With r²SCAN+rVV10, we obtain for HfTe2 (0001)/Li2Te (111) a d_min (film–substrate) of 3.16 Å and an interface dipole Δ of 0.336 eV.